compound & space group & theory & shear modulus [GPa] & Young's modulus [GPa] \\
\hline
Ni₃ZnB₂ & C2/m & r2SCAN meta-GGA & 95 & 248 \\
Sr2CdS2F2 & P42/nmc & r2SCAN meta-GGA & 32 & 81 \\
MgTi$_{36}$InSi$_{16}$N$_{18}$ & Amm2 & r2SCAN meta-GGA & 122 & 301 \\
Cu$_{3}$MoAsSe$_{3}$ & R3m & r2SCAN meta-GGA & 26 & 66 \\
Y3Pt5Se & I4/mmm & r2SCAN meta-GGA & 56 & 145 \\
Al$_{2}$CmN$_{3}$ & Cmc2$_{1}$ & r2SCAN meta-GGA & 79 & 205 \\
NbInGa$_{6}$Sb$_{8}$ & F$\bar{4}$3m & r2SCAN+rVV10 & 27 & 69 \\
Ruddlesden-Popper distrontium stannate & I4/mmm & r2SCAN meta-GGA & 72 & 182 \\